{"compound": "In0.9375Al0.0625As0.875Sb0.125/In0.6875Al0.0625Ga0.25As0.75Sb0.25 on In0.8125Ga0.1875As(001)", "method": "HSE06 + spin-orbit coupling", "valence-band offset (In0.9375Al0.0625As0.875Sb0.125 minus In0.6875Al0.0625Ga0.25As0.75Sb0.25) [eV]": -0.0524, "calculated band gap of In0.9375Al0.0625As0.875Sb0.125 [eV]": 0.256}
{"compound": "CaZrxHf1−xO3 (x = 0.75)/PbZrxTi1−xO3 (x = 0.75), strained to CaZrO3 (001)", "method": "a dielectric-dependent hybrid + spin-orbit coupling", "valence-band offset (CaZr0.75Hf0.25O3 minus PbZr0.75Ti0.25O3) [eV]": -1.25, "calculated band gap of CaZr0.75Hf0.25O3 [eV]": 6.24, "calculated band gap of PbZr0.75Ti0.25O3 [eV]": 2.98}
{"compound": "sodium niobate/lanthanum aluminate, strained to LaAlO3 (001)", "method": "a dielectric-dependent hybrid + spin-orbit coupling", "valence-band offset (NaNbO3 minus LaAlO3) [eV]": -0.0846, "calculated band gap of NaNbO3 [eV]": 3.53, "calculated band gap of LaAlO3 [eV]": 5.68}
{"compound": "gallium nitride/AlxGa1−xN (x = 0.375), strained to GaN (10−10)", "method": "HSE06 + spin-orbit coupling", "remark": "this method failed a lab check: barrier for holes", "valence-band offset (GaN minus Al0.375Ga0.625N) [eV]": 0.232}
{"compound": "AlSb/Zn0.5Cd0.1875Mg0.3125Te on AlSb(110)", "method": "HSE06 + spin-orbit coupling", "valence-band offset (AlSb minus Zn0.5Cd0.1875Mg0.3125Te) [eV]": 0.576, "calculated band gap of AlSb [eV]": 1.54, "calculated band gap of Zn0.5Cd0.1875Mg0.3125Te [eV]": 2.06}
{"compound": "BaxPb1−xHfO3 (x = 0.5)/lead metastannate, strained to Ba0.5Pb0.5HfO3 (001)", "method": "a dielectric-dependent hybrid + spin-orbit coupling", "valence-band offset (Ba0.5Pb0.5HfO3 minus PbSnO3) [eV]": -0.0205, "calculated band gap of Ba0.5Pb0.5HfO3 [eV]": 4.49, "calculated band gap of PbSnO3 [eV]": 2.95}
{"compound": "β-Ga2O3/β-AlGaO3, strained to β-Al0.5Ga1.5O3 (−201)", "method": "a dielectric-dependent hybrid + spin-orbit coupling", "remark": "this method failed a lab check: barrier for holes", "valence-band offset (β-Ga2O3 minus β-AlGaO3) [eV]": 0.196}
{"compound": "calcium titanate/potassium tantalate, strained to SrTiO3 (001)", "method": "a dielectric-dependent hybrid + spin-orbit coupling", "valence-band offset (CaTiO3 minus KTaO3) [eV]": 0.247, "calculated band gap of CaTiO3 [eV]": 3.83, "calculated band gap of KTaO3 [eV]": 3.85}
{"compound": "β-AlGaO3/β-(AlxGa1−x)2O3 (x = 0.75), strained to β-Al1.5Ga0.5O3 (001)", "method": "a dielectric-dependent hybrid + spin-orbit coupling", "remark": "this method failed a lab check: barrier for holes", "valence-band offset (β-AlGaO3 minus β-Al1.5Ga0.5O3) [eV]": 0.165}
{"compound": "LaAl0.5Sc0.5O3/Ba0.5Sr0.5GeO3 on LaGaO3(001)", "method": "a dielectric-dependent hybrid + spin-orbit coupling", "valence-band offset (LaAl0.5Sc0.5O3 minus Ba0.5Sr0.5GeO3) [eV]": -0.119, "calculated band gap of LaAl0.5Sc0.5O3 [eV]": 6.49, "calculated band gap of Ba0.5Sr0.5GeO3 [eV]": 1.48}
{"compound": "GaSb/Hg0.375Mg0.625Se on GaSb(110)", "method": "HSE06 + spin-orbit coupling", "valence-band offset (GaSb minus Hg0.375Mg0.625Se) [eV]": 1.55, "calculated band gap of GaSb [eV]": 0.593, "calculated band gap of Hg0.375Mg0.625Se [eV]": 1.61}
{"compound": "gallium nitride/InxGa1−xN (x = 0.25), strained to In0.25Ga0.75N (0001)", "method": "HSE06 + spin-orbit coupling", "remark": "this method failed a lab check: barrier for holes", "valence-band offset (GaN minus In0.25Ga0.75N) [eV]": -0.0702}
{"compound": "KxNa1−xTaO3 (x = 0.5)/strontium stannate, strained to LaScO3 (001)", "method": "a dielectric-dependent hybrid + spin-orbit coupling", "valence-band offset (K0.5Na0.5TaO3 minus SrSnO3) [eV]": 0.536, "calculated band gap of K0.5Na0.5TaO3 [eV]": 3.72, "calculated band gap of SrSnO3 [eV]": 4.25}
{"compound": "indium arsenide/InAs0.0625P0.625Sb0.3125, strained to InAs (001)", "method": "HSE06 + spin-orbit coupling", "valence-band offset (InAs minus InAs0.0625P0.625Sb0.3125) [eV]": -0.0995, "calculated band gap of InAs [eV]": 0.300}
{"compound": "gallium nitride/In0.1875Al0.3125Ga0.5N, strained to GaN (10−10)", "method": "HSE06 + spin-orbit coupling", "remark": "this method failed a lab check: barrier for holes", "valence-band offset (GaN minus In0.1875Al0.3125Ga0.5N) [eV]": 0.111}
{"compound": "CdSe0.5Te0.5/In0.5Ga0.5Sb on In0.5Ga0.5Sb(110)", "method": "HSE06 + spin-orbit coupling", "valence-band offset (CdSe0.5Te0.5 minus In0.5Ga0.5Sb) [eV]": -0.999, "calculated band gap of CdSe0.5Te0.5 [eV]": 1.19, "calculated band gap of In0.5Ga0.5Sb [eV]": 0.241}
{"compound": "InxAl1−xN (x = 0.25)/AlxGa1−xN (x = 0.25), strained to GaN (0001)", "method": "HSE06 + spin-orbit coupling", "remark": "this method failed a lab check: barrier for holes", "valence-band offset (In0.25Al0.75N minus Al0.25Ga0.75N) [eV]": -0.0690}
{"compound": "MgS1−xSex (x = 0.5)/In0.125Ga0.875As0.75P0.25, strained to Ge (110)", "method": "HSE06 + spin-orbit coupling", "valence-band offset (MgS0.5Se0.5 minus In0.125Ga0.875As0.75P0.25) [eV]": -1.98, "calculated band gap of MgS0.5Se0.5 [eV]": 3.84, "calculated band gap of In0.125Ga0.875As0.75P0.25 [eV]": 1.38}
{"compound": "calcium hafnate/BaSnxTi1−xO3 (x = 0.75), strained to KNbO3 (001)", "method": "a dielectric-dependent hybrid + spin-orbit coupling", "valence-band offset (CaHfO3 minus BaSn0.75Ti0.25O3) [eV]": 0.0639, "calculated band gap of CaHfO3 [eV]": 6.68, "calculated band gap of BaSn0.75Ti0.25O3 [eV]": 4.71}
{"compound": "LaInxLu1−xO3 (x = 0.75)/KTaxNb1−xO3 (x = 0.75), strained to PrScO3 (001)", "method": "a dielectric-dependent hybrid + spin-orbit coupling", "valence-band offset (LaIn0.75Lu0.25O3 minus KTa0.75Nb0.25O3) [eV]": 0.192, "calculated band gap of LaIn0.75Lu0.25O3 [eV]": 5.25, "calculated band gap of KTa0.75Nb0.25O3 [eV]": 3.36}
{"compound": "β-Al1.5In0.25Ga0.25O3/β-AlGaO3, strained to β-AlGaO3 (001)", "method": "a dielectric-dependent hybrid + spin-orbit coupling", "remark": "this method failed a lab check: barrier for holes", "valence-band offset (β-Al1.5In0.25Ga0.25O3 minus β-AlGaO3) [eV]": -0.0960}
{"compound": "KxAg1−xTaO3 (x = 0.5)/Sr0.5Ca0.5Sn0.25Ti0.75O3, strained to K0.5Ag0.5TaO3 (001)", "method": "a dielectric-dependent hybrid + spin-orbit coupling", "valence-band offset (K0.5Ag0.5TaO3 minus Sr0.5Ca0.5Sn0.25Ti0.75O3) [eV]": 0.285, "calculated band gap of K0.5Ag0.5TaO3 [eV]": 3.58, "calculated band gap of Sr0.5Ca0.5Sn0.25Ti0.75O3 [eV]": 3.94}
{"compound": "β-Al0.25In0.5Ga1.25O3/β-AlGaO3, strained to β-Ga2O3 (010)", "method": "a dielectric-dependent hybrid + spin-orbit coupling", "remark": "this method failed a lab check: barrier for holes", "valence-band offset (β-Al0.25In0.5Ga1.25O3 minus β-AlGaO3) [eV]": 0.136}
{"compound": "lanthanum scandate/BaZrxSn1−xO3 (x = 0.5), strained to LaScO3 (001)", "method": "a dielectric-dependent hybrid + spin-orbit coupling", "valence-band offset (LaScO3 minus BaZr0.5Sn0.5O3) [eV]": 0.600, "calculated band gap of LaScO3 [eV]": 6.17, "calculated band gap of BaZr0.5Sn0.5O3 [eV]": 6.82}